DFT results

| crystal | symmetry | functional | hole effective mass (harmonic mean over directions) [m_0] |
|---|---|---|---|
| TaLaMg2N4 | I-4m2 | GGA-PBE | 0.562 |